Al2AsP (Pmmn), 2 + 2 superlattice by DFT-PBEsol => calculated energy band gap 0.00 eV
aluminum by WC => calculated energy band gap 0.00 eV; vs lab value: band gap 0 eV (a metal, no gap)
Cs2LiBi (Cmcm) by MS2 => calculated energy band gap 0.79 eV
WMoSSe3 (P3m1, no. 156), 1:1 superlattice by r²SCAN+rVV10 => calculated energy band gap 0.80 eV
Nb2SrLi2O7 (I4/mmm, no. 139) by PBE0@PBE => calculated energy band gap 4.21 eV
Zn2PBr, ultrathin sheet, bilayer, one layer rotated by 180°, Br directly above Zn by DFT (LDA) (remark: doubtful: the gap is so narrow that the bands may be crossed or inverted) => calculated energy band gap 0.02 eV
Rb2SnCdI6 (P4/m) by PBE0 => calculated energy band gap 2.24 eV
SnTiSr2O6 (Fm-3m, no. 225), 1:1 superlattice by DFT-PBE => calculated energy band gap 3.08 eV